Calculated properties

| crystal | space group | system | theory | remark | result |
|---|---|---|---|---|---|
| (0001) surface of β-Si$_{3}$N$_{4}$ with NH$_{2}$ and NH coverages of 6.0 and 6.0 nm⁻² | - | F atom (bonded to Cl; accepting an H bond from N; one of 3 alike) of intact adsorbed ClF3, surface coverage 0.67 nm⁻² | HSE06 ΔSCF on r2SCAN+rVV10 geometries | not checked against measurements; at best metastable, as a reacted form is lower; less sure, as electrons probably drifted into a level that the hole pulls down | F 1s CLS relative to gas-phase ClF$_{3}$ (F bonded to Cl, averaged over 3 atoms) -5.21 eV |
| bare Ta(110) surface | - | surface Ta atom (bonded to 10 Ta, and to 2 F of the adsorbate; level with the adsorbate-free surface's top heavy atom) beside reacted ClF3 (split into Cl (on Ta) and 3 × F (on Ta)), surface coverage 0.81 nm⁻² | r2SCAN+rVV10 | other products may be lower | length of the shortest tantalum–tantalum bond 2.76 angstrom; longest Ta–Ta bond length 3.34 angstrom; shortest Ta(surface)–F(adsorbate) bond length 2.18 angstrom; longest Ta–F(ads) bond length 2.20 angstrom |
| gaseous CuC7H12N3 in the saturated vapor over solid Cu2(C7H12N3)2 (C7H12N3 has SMILES C1CN=C2[N-]CCCN2C1) | - | P21/c molecular crystal with 2 formula units in the primitive unit cell | r2SCAN+rVV10//rev-vdW-DF2 | the same calculation in rev-vdW-DF2 missed its lab check on differences between like compounds; melting and decomposition are ignored | gas-phase mole fraction at the 1 Torr saturation temperature 2.7e-13 |
| titanium disilicide | Cmcm, no. 63 | migration of the germanium interstitial, axes a < c < b | r2SCAN meta-GGA | - | Bader charge on Ge at the saddle point -0.79 e; magnetic moment of Ge at the transition state 0 Bohr magnetons; transition-state relaxation volume 23.7 Å3; d$_{min}$(Ge-Si) at the TS 2.32 angstrom; d$_{min}$(Ge-Ti) at the TS 2.51 angstrom |
| clean hexagonal La$_{2}$O$_{3}$(0001) | - | Cl atom (bonded to Si, and to La of the surface) of intact adsorbed SiMe3Cl, surface coverage 0.83 nm⁻² | r2SCAN on r2SCAN+rVV10 geometries | at best metastable, as a reacted form is lower | ground-state Bader charge of Cl -0.78 e |
| aluminum nitride | - | substitutional calcium impurity at the aluminum site adjacent to a substitutional lithium impurity at the aluminum site, charge -2, spin 1/2, about Cs symmetry, nucleus: N with 3 Al at 1.82 to 1.83 Å and 1 Li at 1.98 Å, 3.07 Å from the atom with the most spin, mean of 2 alike | HSE06 hybrid DFT | - | spin-up minus spin-down p occupation in the atom's PAW sphere 0.018 electrons |
| TiSi | Pnma | Re on Ti's site | r2SCAN meta-GGA | not checked against measurements | dissolution energy of Re with elemental bulk Re and Ti as reference states 1.80 eV |
| silicon carbide | F$\bar{4}$3m, no. 216 | compressive loading in the [110] direction, uniaxial stress state | RPBE | - | true stress in compression at 0.8% strain 3.61 GPa; true stress in compression at 2% strain 9.36 GPa; true stress in compression at 4% strain 19.7 GPa; true stress in compression at 6% strain 31.2 GPa; true stress in compression at 8% strain 43.9 GPa; true stress in compression at 10% strain 57.9 GPa |
| MgZnO$_{2}$, Pmc2₁ phase, with 6.25% of O replaced by F (2.6 × 10^21 cm^-3) | - | ordered alloy, periodic array of neutral dopants, site beside 2 Mg and 2 Zn, at the undoped r2SCAN lattice, site symmetry m, no spin-orbit coupling | HSE06 on r2SCAN geometries | not checked against measurements; another form is close in energy, and other methods may prefer it | rigid-band E$_{F}$ − E$_{CBM}$ of the pure host at equal electron concentration 1.589 eV; DOS at the Fermi level in the rigid-band approximation (undoped host, same electron density) 3.3e+21 per eV per cm³ |
| bare Pt(111) | - | surface Pt atom (bonded to 9 Pt, and to C of the adsorbate; 0.2 Å above the adsorbate-free surface's top heavy atom; one of 2 alike) beside intact adsorbed aniline, coverage 0.94 per nm² | r2SCAN ΔSCF on r2SCAN+rVV10 geometries | its lab check passed, but had no case like this | binding energy of the Pt 4f7/2 photoemission line (zero at the Fermi level, calibrated using one measured line) 71.32 eV; Pt 4f7/2 BE shift from the substrate signal 0.26 eV; initial-state component of the Pt 4f7/2 binding energy shift with respect to the substrate line -0.12 eV; final-state relaxation term in BE(Pt 4f7/2) − BE(substrate Pt 4f7/2) 0.38 eV |
| amorphous Ga-Zn-O with Ga:Zn = 2:1 | - | Ga atom (bonded to 5 O at 1.86 to 2.04 Å), defect-free, melt-quenched sample 7 | LAK on r2SCAN geometries | such values missed their lab check; a learned potential made the glass | gallium-71 quadrupolar coupling C_Q -19.1 MHz |
| TiN(111) with a complete NH monolayer at the would-be N positions | - | surface N atom (bonded to H and 3 Ti, and to Mg of the adsorbate; 0.1 Å above the adsorbate-free surface's top heavy atom; one of 2 alike) beside the adsorbed product of the step N-H* + MgCp2 → N-Mg(C5H5)* + CpH, surface coverage 1.08 nm⁻² | r2SCAN on r2SCAN+rVV10 geometries | an idealized termination; the product may have lower forms | ground-state Bader charge of N -1.62 e; atoms-in-molecules (AIM) charge on N with the core vacancy present and its charge counted -1.44 e |
| oxygen vacancy near the a-HfO$_{2}$/a-Al$_{2}$O$_{3}$ interface | - | within a-Al$_{2}$O$_{3}$, 3.0 Å beyond interface 1, first shell of 3 Al | HSE06 hybrid DFT | one site in one model; not converged with the cell's size; a lower structure may be missing; this method missed its lab check | U_eff (q = +1) -0.83 eV |
| V at an Ru site in a-Ru$_{80}$P$_{20}$ | - | site-averaged | r2SCAN meta-GGA | a learned potential made the glass | q$_{Bader}$(V) 1.19 e; volume of the Bader basin of V 9.3 Å3; atomic magnetic moment of V 0 Bohr magnetons; shortest V–X distance (X = any atom) 2.43 angstrom |
| C_O near the a-HfO$_{2}$/a-InGaZn$_{4}$O$_{7}$ interface | - | 0.2 Å into the a-HfO$_{2}$ from interface 1 | HISS | one site in one model; one charge is only metastable; includes a wider rearrangement of the stack; an unsure charge correction; its depth differs with its charge; the same calculation in HSE06 missed its lab check | thermodynamic transition level ε(+6/+5) relative to the valence band maximum of amorphous InGaZn$_{4}$O$_{7}$ 3.67 eV |
| amorphous 1:1:4 indium-gallium-zinc oxide | - | O atom (bonded to 1 In and 3 Zn; 3.39 Å from the defect) at an O vacancy (charge +2; the missing O was bonded to 4 Zn; nearest metals Zn at 1.9 Å, Zn at 2.0 Å, Zn at 2.2 Å, Zn at 2.5 Å and Zn at 3.4 Å) | HSE06 on r2SCAN geometries | such values missed their lab check; a learned potential made the glass; includes a lasting rearrangement of the glass | ¹⁷O quadrupole coupling constant (C_Q) -1.95 MHz |
| Ga$_{2}$O$_{3}$ with an amorphous structure | - | O atom (bonded to 3 Ga; 2.86 Å from the defect) at an O vacancy (charge 0; the missing O was bonded to 3 Ga; nearest metals Ga at 1.6 Å, Ga at 1.7 Å, Ga at 1.8 Å, Ga at 3.2 Å and Ga at 3.4 Å) | r2SCAN meta-GGA | such values missed their lab check; a learned potential made the glass | ¹⁷O quadrupole coupling constant (C_Q) 4.24 MHz; η$_{Q}$ 0.25 |
| alpha-quartz silica | - | substitutional hafnium impurity at the silicon site adjacent to a substitutional hafnium impurity at the silicon site, charge +1, spin 1/2, about C1 symmetry, nucleus: Hf with 4 O at 1.90 to 2.08 Å, part of the defect, 2.08 Å from the atom with the most spin | DD-PBE0 on HSE06 geometries | - | integrated spin magnetization in the atom's Voronoi volume -0.003 electrons |
| osmium | P6$_{3}$/mmc, no. 194 | vacancy-assisted calcium migration, substitutional on the Os site, paired with V_Os | r2SCAN meta-GGA | - | QTAIM charge of Ca in the ground-state configuration 1.19 e; magnetic moment of Ca in the lowest-energy state 0 Bohr magnetons; defect-induced volume change upon relaxation, lowest-energy state 2.9 Å3; nearest calcium-osmium separation in the lowest-energy state 2.67 angstrom |
| polar Pca2₁ phase of HfO$_{2}$ with 6.25 cat.% Sr and compensating vacancies on 3.12% of O sites | - | (001) epitaxial film, biaxial strain of 0%, alloy modelled by one Hf$_{30}$Sr$_{2}$O$_{62}$ SQS, spatially uniform switching where the spacer layers turn polar and the polar layers turn into spacers | r2SCAN+rVV10 | this method missed its lab check; real films switch at far lower fields | forward-switching intrinsic E$_{c}$, from the steepest gradient of the energy–polarization path 9.2 MV/cm; intrinsic E$_{c}$ from the steepest slope of the path (backward) 5.8 MV/cm |
| B diffusion along the Σ7 (21-30)[0001] symmetric tilt grain boundary in hcp Ru | - | - | RPBE | the same calculation in r2SCAN missed its lab check | segregation energy, E$_{seg}$, with respect to the most stable bulk site in Ru (negative for attraction) -1.76 eV |
| tungsten | Im$\bar{3}$m, no. 229 | randomly distributed substitutional Ti on W sites, 12.0 defects per 100 lattice sites | DFT (PBEsol) | - | Fermi-level DOS per atom 0.39 states/(eV atom) |
| Ti substituting for Ni at the coincidence interface of NiAl(110) with Si-terminated 3C-SiC(111) | - | one solute atom per 1.16 nm², matched at 10:14 surface cells, rotated by 10.9°, SiC strained by 1.4% and -0.6% | r2SCAN meta-GGA | this method missed its lab check; an idealized interface, with no sites tried inside the SiC; includes a transfer of charge that parted faces wouldn't have | change in Griffith work of interfacial separation per solute atom (Rice-Wang, negative if embrittling), solute on the SiC fracture surface 1.28 eV; solute-induced change in the work of separation per unit area, with the solute left on the SiC fracture surface 0.18 J/m^2 |
| amorphous 2:3:1 indium-gallium-zinc oxide | - | Ga atom (bonded to 4 O at 1.80 to 1.90 Å), defect-free, melt-quenched sample 8 | LAK on r2SCAN geometries | such values missed their lab check; a learned potential made the glass; the sign means little, as η is near 1 | gallium-71 quadrupolar coupling C_Q 13.9 MHz |
| InGaZnO$_{4}$ (R3m) doped with niobium to 7.7×10²⁰ atoms/cm³ (6.25% of the indium sites) | - | Ga/Zn layer-ordered crystal, charge-neutral dopants repeated periodically, cell at the pristine-host r2SCAN lattice, dopant site 3m, spin-orbit omitted | LAK on r2SCAN geometries | the same calculation in HSE06 missed its lab check; another form is close in energy, and other methods may prefer it | ΔE$_{BM}$ (pristine host, rigid-band model, equal electron density) 0.979 eV; optical mass for the same number of electrons added to the frozen bands of the undoped host 0.394 m0; unscreened plasmon energy of the undoped host at matched electron density in the rigid-band approximation (RBA) 1.64 eV |
| the aqueous cleavage of the Si-Ge bond of SiH3-GeH3 (a cluster model of SiGe) by OH⁻ with N(CH3)4⁺ | - | 3 further explicit waters, etchant at 1 mol/L, its parts already together, associative path | r2SCAN-D4/SMD//B3LYP-D4 | this method missed its lab check; ωB97M-V's barriers for Ge and SiGe are far above those from measured etch rates | ΔG‡ at 25 °C (maximum rise in G from the reactants or any prior minimum) 47.4 kJ/mol; log10(k$_{Eyring}$/s⁻¹) per bond at 25 °C with 1 mol/L pre-associated etchant 4.5 |
| Zn adatom on Al(110) | - | - | transition-state theory on RPBE with r2SCAN+rVV10's prefactor | the same calculation in r2SCAN+rVV10 missed its lab check on barriers | single-path hopping rate in the second most favorable direction at 25 °C 36000 s⁻¹; single-path hopping rate in the second most favorable direction at 100 °C 1.4e+06 s⁻¹; single-path hopping rate in the second most favorable direction at 250 °C 9.8e+07 s⁻¹; single-path hopping rate in the second most favorable direction at 400 °C 1e+09 s⁻¹ |
| gas-phase dissociation Y(NH2)(NMe2)2 → Y(NMe2)2 + NH2 | - | - | CCSD(T)//ωB97X-D3(BJ) | not checked against measurements | BDE(0 K) 4.14 eV |
| MgAl2O4 spinel | Fd-3m | interstitial Fe | r2SCAN meta-GGA | this charge state isn't settled | net atomic charge of Fe from Bader analysis, defect charge state +4 1.78 e |
| Si-O bond-breaking step in wet etching of low-k SiCOH (modeled by the Si(CH$_{3}$)(OH)$_{2}$-OSiH$_{3}$ cluster) by H$_{3}$PO$_{4}$ in water | - | no added explicit water, 1 mol L⁻¹ etchant, direct reaction path bypassing any adduct | B3LYP-D4/C-PCM | this method missed its lab check | free energy difference at 25 °C between the two points that fix the ωB97M-V barrier (upper minus lower) 104.2 kJ/mol |
| aqueous cleavage of the Si-C bond of SiH-CH2 at a corner of the cage Si4(CH2)6, whose other corners bear H (a cluster model of SiC) by water | - | associative pathway in pure water, 3 extra explicit H2O | ωB97M-V/SMD//B3LYP-D4 | this method missed its lab check; the change with temperature is unreliable | ΔG‡ at 80 °C (maximum rise in G from the reactants or any prior minimum) 226.5 kJ/mol; log10 of the Eyring rate constant per bond (s⁻¹) in pure water at 80 °C -20.6; ΔG‡ at 160 °C (maximum rise in G from the reactants or any prior minimum) 238.7 kJ/mol; log10 of the Eyring rate constant per bond (s⁻¹) in pure water at 160 °C -15.8 |
| one V atom on free-standing monolayer GaS with one S vacancy in the upper face | - | - | HSE06+rVV10 on r2SCAN+rVV10 geometries | the same calculation in r2SCAN+rVV10 missed its lab check | E$_{bind}$ at the most favourable binding site, free-atom reference, positive when bound 3.53 eV; relative energy of the permeation transition state (reference: isolated atom) -0.95 eV; energy change from an adatom on the pristine sheet to the most stable site -2.34 eV; saddle-point energy for permeation through the sheet, relative to an adatom on the pristine sheet 0.23 eV |